Task: estimate the HSE06 result for ZnHg3STe3 in Pmm2 (remark: doubtful: it includes the strain energy of another functional's geometry).
Answer: ΔEf -0.34 eV/atom

Q: What does LDA give for Co7Ti in Fm-3m?
A: The single-crystal elastic constant C44 is 165.2 GPa, the max. atomic spin moment ms is 1.310 Bohr magnetons, the ν_VRH is 0.285, the vL (polycrystal) is 6.409 km s⁻¹, the transverse sound velocity vt of the polycrystalline aggregate is 3.513 km s⁻¹ and the Debye temperature from elastic constants is 534.7 K.

Task: estimate the HSE06 result for Mg3Cd3S2Se4 in P3m1 (-3% strain along [11-20], no Poisson relaxation).
Answer: average nearest-neighbor distance 2.523 Å, shortest Mg nearest-neighbour distance 2.425 Å and maximum first-shell Mg–neighbour separation r_max 2.558 Å

Task: estimate the SevenNet-0 (machine-learned potential) result for Rh3Ta in P6_3/mmc (in the TaCo3 lattice).
Answer: Voigt–Reuss–Hill shear modulus 79.18 GPa, E_Hill 232.7 GPa, single-crystal elastic constant C11 1357 GPa, single-crystal elastic constant C12 1209 GPa, single-crystal elastic constant C13 1179 GPa and single-crystal elastic constant C33 1563 GPa